{"formula": "decomposition of CH2OH* to CH2* + OH* on the Si-terminated (10-11) facet of hexagonal-phase MoSi2", "xc": "rev-vdW-DF2", "d(C–O) at the transition state for the bond being cleaved [Å]": 1.93, "magnitude of the imaginary vibrational wavenumber at the saddle point, slab kept rigid [cm-1]": 410, "total net Bader charge of the adsorbed species in the TS geometry [e]": -1.08, "zero-point energy correction to the forward activation energy [eV]": -0.09}